First-principles data

polar o-phase (Pca21) HfO2 (100) film with 6 layers of metal ions and vacuum on both sides, polar axis c, 1×2 cell, bare, doped with 1 La for Hf and 1 interstitial H per 51 Å² cell, dopants in the outermost cation layer
functional: LDA on r2SCAN+rVV10 geometries
remark: not checked against measurements; the doped film is only metastable
solution energy (taking up hexagonal La2O3 and H2O and giving off monoclinic HfO2): -2.376 eV per La
change on doping in the vacuum-level step (face near the dopants minus far face): -1.09 eV